The (Li_Al + Ti_Al) complex in wurtzite AlN (charge 0, spin 1/2, about Cs symmetry, nucleus: N with 3 Al at 1.82 to 1.84 Å and 1 Li at 1.94 Å, 3.33 Å from the atom with the most spin, mean of 2 alike) was studied in PBEsol on HSE06 geometries (remark: the sign means little, as η is near 1), where its e²Qq/h (¹⁴N) equals -0.37 MHz.